Calculated properties

Compound & Theory & Result \\
\hline
dissociation step *Rh(CH2CHCH2)(CO)2 → *Rh(CH2CHCH2)(CO) + *CO on the (111) facet of Rh & harmonic transition-state theory on RPBE//rev-vdW-DF2 & log10 of the rate constant of the forward reaction in s⁻¹ at 200 °C 11.1; log10 of the rate constant of the forward reaction in s⁻¹ at 300 °C 11.5; log10 of the rate constant of the forward reaction in s⁻¹ at 400 °C 11.7; log10 of the reverse reaction rate per site in s⁻¹ at unit coverages and 300 °C 9.7; log10 of the reactive sticking coefficient at 300 °C 0.0 \\
Mo(CH3NCH2)(ads) → Mo(ads) + CH3NCH2(ads) on Mo(110) & harmonic transition-state theory on RPBE//rev-vdW-DF2 & log10 of the rate constant of the forward reaction in s⁻¹ at 200 °C 8.0; log10 of the rate constant of the forward reaction in s⁻¹ at 300 °C 8.9; log10 of the rate constant of the forward reaction in s⁻¹ at 400 °C 9.6; log10 of the reverse reaction rate per site in s⁻¹ at unit coverages and 300 °C 6.7 \\